Calculated properties

TaV5C4 (space group C2/m, #12) was studied in r2SCAN meta-GGA, where its colour CIELAB (L*) equals 78, its colour CIELAB (a*) equals -2, its colour CIELAB (b*) equals 3 and its colour CIELAB (C*) equals 4.
Ag2CuPuCl8 (space group P-1) was studied in r2SCAN+rVV10, where its nearest neighbours (Cu–Cl) equals 2.30 Å, its nearest neighbours (Ag–Cl) equals 2.59 Å and its nearest neighbours (Pu–Cl) equals 2.59 Å.
Within r2SCAN+rVV10, C7H12Cl6N6O6 (space group C2, #5) is found to have an electron mass (along b) of 1.4 m_e, an electron mass (at 3° from a) of 3.1 m_e and an electron mass (at 3° from the normal to the ab plane) of 9.0 m_e.
Within r2SCAN meta-GGA, K2Nb3O5Cl7 (space group C2/c, #15) is found to have a hole mass (along c) of 2.7 m_e and a hole mass (along b) of 3.5 m_e.